Simulation summary

| Formula | Functional | Remark | Result |
|---|---|---|---|
| Si1−xGex (x = 0.125)/Si1−xGex (x = 0.5625) heterostructure on a (001) Si0.9375Sn0.0625 substrate | HSE06 + spin-orbit coupling | - | CBO (Si0.4375Ge0.5625 relative to Si0.875Ge0.125) 0.295 eV; VBO (Si0.875Ge0.125 relative to Si0.4375Ge0.5625) -0.367 eV; computed band gap Eg of Si0.875Ge0.125 0.956 eV; computed band gap Eg of Si0.4375Ge0.5625 0.885 eV |
| Ge/Hg0.375Zn0.625S0.9375Te0.0625 heterostructure on a (110) AlAs substrate | HSE06 + spin-orbit coupling | this method failed a lab check: barrier for electrons | CBO (Hg0.375Zn0.625S0.9375Te0.0625 relative to Ge) -0.408 eV |